DFT results

r2SCAN with a full core hole gives an O atom (neighbours Zn at 2.03 Å (which has 5 O), In at 2.06 Å (5 O), In at 2.14 Å (5 O), In at 2.34 Å (6 O)) in amorphous mixed oxide of indium, gallium and zinc in the atomic proportions 5:1:6 (quenched, defect-free, sample ID 5, 1 eV broadening applied, energy calibrant: measured ZnO peak) (remark: not checked against measurements; a learned potential made the glass) an O K-edge absorption intensity at the top of peak 1 of 3 (as a cross section) of 1.06 Mb, a σ_peak (O K-edge, 2nd of 3 peaks) of 0.79 Mb and an O K-edge NEXAFS cross section at the 3rd of 3 maxima of 0.36 Mb.